With ωB97M-V/SMD//B3LYP-D4, we obtain for the Si(OH)(CH3)(SiH3)2 + HF reaction yielding SiF(OH)(CH3)(SiH3) + SiH4 in water (in pure water, 1 M undissociated molecules, continuum solvation only) (remark: checked against only a few measurements; the continuum hydrates HF too weakly) a ΔG of reaction (25 °C) of -154.8 kJ mol⁻¹ and a reaction energy (electronic, no ZPE or thermal corrections) of -148.1 kJ mol⁻¹.
With collision-limit rate theory on PW6B95-D3(BJ)//ωB97X-D3(BJ), we obtain for ScBr3 + CH3OH → Sc(CH3O)Br2 + HBr (gas-phase protonolysis) (remark: the same calculation in ωB97M-V missed its lab check on rates; no saddle was found, and the real rate may be far lower; the pair may be trapped as a complex) a common logarithm of an upper bound on the second-order rate coefficient in cm³ molecule⁻¹ s⁻¹ at 100 °C in the infinite-pressure limit of -10.8, a common logarithm of an upper bound on the second-order rate coefficient in cm³ molecule⁻¹ s⁻¹ at 200 °C in the infinite-pressure limit of -10.5, a common logarithm of an upper bound on the second-order rate coefficient in cm³ molecule⁻¹ s⁻¹ at 300 °C in the infinite-pressure limit of -10.3 and a common logarithm of an upper bound on the second-order rate coefficient in cm³ molecule⁻¹ s⁻¹ at 400 °C in the infinite-pressure limit of -10.1.
Calculations on the appearance of F⁺ from gaseous AsF2Cl under electron impact (co-products: AsFCl + 2 e⁻) with r2SCAN-D4//ωB97X-D3(BJ) (remark: not checked against measurements) yield a reaction threshold energy from thermochemistry at 0 K of 22.25 eV.
With scalar-relativistic PBE0, we obtain for an isolated pair of neutral Rb and Hf atoms (lowest electronic state found, relative to the separate atoms) (remark: not checked against measurements) a pair potential V(r) at r = 0.35 Å of 9060.4 eV, a pair potential V(r) at r = 0.4 Å of 6191.8 eV, a pair potential V(r) at r = 0.45 Å of 4367.7 eV, a pair potential V(r) at r = 0.5 Å of 3133.2 eV, a pair potential V(r) at r = 0.6 Å of 1639.5 eV and a pair potential V(r) at r = 0.7 Å of 921.6 eV.
Calculations on the aqueous cleavage of the Si-O bond of Si(OSiH3)3-OH (a cluster model of SiO2) by H3PO4 with H3O⁺ (3 further explicit waters, etchant at 1 mol/L, its parts already together, associative path) with ωB97M-V/C-PCM//B3LYP-D4 (remark: this method missed its lab check) yield a reactant-complex free energy at 25 °C, referenced to the free reactants of 21.1 kJ mol⁻¹, a ΔG at 25 °C from the separated reactants to the first transition state (Si–O bond formation with hydrogen transfer) of 65.0 kJ mol⁻¹, a ΔGIM relative to the sum of the isolated reactants (adduct intermediate, T = 25 °C) of 59.2 kJ mol⁻¹ and a Gibbs free energy of the product complex relative to the separated reactants at 25 °C of 16.0 kJ mol⁻¹.
With r²SCAN, we obtain for an O atom (bonded to 1 In, 1 Ga and 2 Zn; 3.11 Å from the defect) at interstitial H (charge -1; as a hydroxyl; nearest metals Ga at 2.2 Å, Zn at 2.4 Å, Ga at 2.4 Å, In at 2.9 Å and Ga at 3.0 Å) in amorphous InGaZnO4 (remark: such values missed their lab check; a learned potential made the glass; metals trap two of the electrons, and in HSE06 such forms are almost never as stable as charge +1; includes a lasting rearrangement of the glass; the sign means little, as η is near 1) a ¹⁷O QCC (C_Q) of -2.61 MHz and an EFG tensor asymmetry of 0.91.
Calculations on H_i point defect near the interface of a-Al2O3 on a-InGaZnO4 (host a-InGaZnO4, depth from interface 2: 0.4 Å, bonded neighbors: 1 O at q = +1, 1 In at q = -1) with HSE06 (remark: one site in one model; its depth differs with its charge) yield a net spin polarization N↑ − N↓ in charge state -1 of 0.00 Bohr magnetons, a H–In bond length, the shortest bond of the H atom, in charge state -1 of 1.787 Å and an intrinsic atomic orbital charge, H atom, q = -1 of -0.22 e.
Calculations on an O atom (bonded to H, and to Ti of the surface) of intact adsorbed OH on TiN(111) slab capped by a complete O plane in place of the next N plane, with one O–H bond per three capping O atoms (coverage 1.08 × 10¹⁴ cm⁻²) with r2SCAN on r2SCAN+rVV10 geometries (remark: an idealized termination; at best metastable, as a reacted form is lower; a bond of the surface opens) yield a ground-state partial charge on O from Bader analysis of -1.22 e, a Bader charge of O with the core hole (hole charge included) of -0.82 e and a number of electrons gained by the adsorbate on core-hole formation from Bader analysis, which overestimates the charge transfer of 0.58.
With transition-state theory on r2SCAN+rVV10, we obtain for the reaction C2H5S* + H2O → EtSH + OH* at a full inhibitor layer of ethanethiol (bound by EtSH → C2H5S* + ½ H2; 6.3 per nm²) on bare Ru(0001) (1.57 nm² cell, gas at 10 Pa) (remark: this method missed its lab check on layers' densities and losses; no saddle was found; the loss may only thin the layer) a log₁₀ of the net reaction rate per surface site (s⁻¹) at 150 °C, side reactions ignored of -7.7, a log₁₀ of the net reaction rate per surface site (s⁻¹) at 250 °C, side reactions ignored of -6.0, a log₁₀ of the net reaction rate per surface site (s⁻¹) at 350 °C, side reactions ignored of -4.8 and a log₁₀ of the net reaction rate per surface site (s⁻¹) at 450 °C, side reactions ignored of -3.9.
With HSE06 on r2SCAN geometries, we obtain for an O atom (bonded to 2 In and 1 Ga; 3.82 Å from the defect) at interstitial H (charge -1; as a hydroxyl; nearest metals Ga at 2.4 Å, In at 2.6 Å, Ga at 2.6 Å, In at 3.0 Å and Zn at 3.1 Å) in amorphous 2:3:1 indium-gallium-zinc oxide (remark: such values missed their lab check; a learned potential made the glass; metals trap two of the electrons, and in HSE06 such forms are almost never as stable as charge +1) a ¹⁷O QCC (C_Q) of 4.99 MHz.
Calculations on Al substituting for Sn in free-standing monolayer 1T-SnSe2 with r2SCAN+rVV10+SOC (remark: such values missed their lab check) yield a (+2/+1) charge transition level above the VBM of -0.38 eV, a (+2/+1) charge transition level below the CBM of 1.46 eV, a (+2/+1) charge transition level relative to the vacuum level of -6.68 eV, a (+1/-1) charge transition level above the VBM of 0.32 eV, a (+1/-1) charge transition level below the CBM of 0.75 eV and a (+1/-1) charge transition level relative to the vacuum level of -5.97 eV.
With ωB97M-V/SMD//B3LYP-D4 with no outer waters, we obtain for [Hf(C6H6O7)(H2O)5]²⁺(aq) (dodecahedral, singlet, ligand bound by 1 alcohol OH and 2 carboxyl O, protonated at carboxyl O and coordinated alcohol O; ligand, in any protonation state: citrate) an ε_HOMO of -10.558 eV, a lowest unoccupied molecular orbital (LUMO) energy (state may be diffuse) of 0.350 eV, a solvation energy from a continuum solvent model of -1083.0 kJ mol⁻¹ and an electric dipole moment with respect to the center of mass of 28.40 D.
Calculations on interstitial P in HfZrO4 in Pc (an ordered alloy, in the lowest form on its migration path) with PBEsol (remark: a rival form or path lies close; not checked against measurements) yield a lowest of the three principal elastic dipole components, charge -1, Fermi level pinned to the VBM (positive = lattice dilation) of 9.1 eV, an intermediate principal value of the force dipole tensor (elastic dipole, positive for dilation of the crystal) in the -1 charge state, EF at the valence band top of 25.1 eV and a P1 in the -1 charge state for EF = Ev (elastic dipole principal values ordered P1 ≥ P2 ≥ P3, positive for dilatation of the crystal) of 32.3 eV.
With PBEsol+SOC + Landauer transport, we obtain for the fcc iridium (111) junction containing 12.1 nitrogen atoms per square nanometre at the interface (layers listed bottom to top, parallel close-packed rows, the two electrodes aligned) (remark: the same calculation in r2SCAN missed its lab check on sharp joins of pure metals; an idealized interface) a resistance-area product of 1.02 fΩ m², a mean reflection coefficient for electrons of 64.8 % and a G/A (Landauer) of 0.6378 ×10¹⁵ S/m².
Calculations on zirconium ruthenium carbide (ZrRu3C) in Pm-3m (r2SCAN-relaxed structure) with r²SCAN yield a ⟨vF⟩ of 5.86 ×10⁵ m/s.
With HSE06, we obtain for Cu adatom on a freestanding 2H-WS2 monolayer a favored charge state with the Fermi energy at the gap centre of 1 e, a maximum stable defect charge q_max of 1 e and a q_min (stable charge states) of 0.00 e.